| Compound | Case | Functional | Average length of the stretching bonds [angstrom] |
|---|---|---|---|
| (101)-oriented alpha-cristobalite SiO2 with 4.9 Q3 Si-OH surface sites per nm² | band of the O-H stretch of weakly hydrogen-bonded OH bonded to Si (2 modes per cell) at the reacting site before the step O-MoCl4* + BEt3 → O-MoEtCl3* + BEt2Cl (earlier: MoCl5 binds at O-H and loses Cl as HCl), 1.6 nm² cell | DFT (PBEsol) | 0.984 |